AlRu (Pm-3m), Au diffusion via vacancies, starting from Au on Al's site and a vacancy of Al, whose lowest pair has Au moved to Ru's site, rich limits set by the pure elements or spontaneous vacancies, ignoring other compounds / r²SCAN (remark: this method missed its lab check; a structure wasn't relaxed in its final electronic state; the lowest pair isn't fully relaxed; a lower, disordered structure isn't counted; an upper bound; the vacancy wasn't relaxed in its final electronic state; diffusion in real samples may be far faster) / activation energy of diffusion with equilibrium vacancies (Ru-rich) 5.30 eV / activation energy of diffusion with equilibrium vacancies (Al-rich) 6.72 eV
Hf (P63/mmc), Na diffusion via vacancies, on Hf's site, paired with a vacancy of Hf / optB86b-vdW on r²SCAN geometries (remark: the same calculation in r2SCAN missed its lab check on differences between solutes) / activation energy of diffusion with equilibrium vacancies 3.18 eV / activation energy of diffusion at a fixed vacancy concentration 0.85 eV